NH2/NH-terminated a-Si3N4 (4.3 NH2 nm⁻², 4.3 NH nm⁻²), Si atom (in a molecule with no bond to the surface; bonded to N and 3 C; one of 2 alike) of intact adsorbed SiMe3(NHSiMe3), at a coverage of 0.86/nm² by r2SCAN ΔSCF on r2SCAN+rVV10 geometries (remark: not checked against measurements; one small patch, and a learned potential made the glass; the surface is metastable, as it has a lower form) → ΔEB(Si 2p3/2) vs. gas-phase SiMe3(NHSiMe3) Si bonded to N and 3 C -1.48 eV, initial-state part of the Si 2p3/2 shift (relative to Si bonded to N and 3 C in gaseous SiMe3(NHSiMe3)) -0.58 eV, final-state (screening) part of the Si 2p3/2 shift (relative to Si bonded to N and 3 C in gaseous SiMe3(NHSiMe3)) -0.90 eV
clean rutile TiO2(110), Si atom (in C3H9Si; bonded to 3 C, and to O of the surface) of reacted SiMe3Cl (split into C3H9Si (on O) and Cl (on Ti)), at a coverage of 0.87/nm² by r2SCAN ΔSCF on r2SCAN+rVV10 geometries (remark: not checked against measurements; other products may be lower) → shift of the silicon 2p3/2 binding energy from that of silicon bonded to 3 C and one Cl in trimethylsilyl chloride vapour -0.81 eV, initial-state term of the Si 2p3/2 BE shift, ref. Si bonded to 3 C and Cl in gaseous SiMe3Cl 0.38 eV, final-state effect in the Si 2p3/2 core-level binding energy shift with respect to Si coordinated to 3 C and Cl in gas-phase TMCS -1.19 eV
clean Si0.5Ge0.5(100)-p(2×2) with buckled dimers, Si atom (in SiH3; bonded to 3 H, and to Si of the surface) of reacted Si2H6 (split into SiH3 (on Si) and SiH3 (on Ge)), at a coverage of 0.82/nm² by r2SCAN ΔSCF on r2SCAN+rVV10 geometries (remark: not checked against measurements; one random arrangement of the alloy; other products may be lower) → Si 2p3/2 core-level shift with respect to Si bound to 3 H and another Si in gaseous Si2H6 -1.78 eV, initial-state Si 2p3/2 CLS vs. Si with 3 H and one Si as nearest neighbors in Si2H6 vapor 0.24 eV, final-state contribution to the Si 2p3/2 core-level shift relative to Si bonded to 3 H and Si in gas-phase Si2H6 -2.02 eV
clean Al(111) surface, Si atom (in Cl2HSi; bonded to H and 2 Cl, and to Al of the surface) of reacted SiHCl3 (split into Cl2HSi (on Al) and Cl (on Al)), at a coverage of 0.91/nm² by PBEsol ΔSCF on r2SCAN+rVV10 geometries (remark: not checked against measurements; other products may be lower) → vacuum-referenced Si 2p3/2 BE shift (WF of the adsorbate-free surface added) from Si coordinated to H and 3 Cl in SiHCl3 vapor -4.22 eV